Computed values

- rhombohedral BaPdAg₂ (R3̄m), (101̄0) surface plane, d_slab = 8.0 Å: r²SCAN (remark: doubtful: the cells may differ in a second way, such as a distortion that only some of them made, so their differences needn't come from the stated change) work function 3.53 eV
- Pt5Ni4Cu (P4/mmm), (110) surface, 5.7 Å film: GGA-PBEsol net magnetic moment 0.44 μB per atom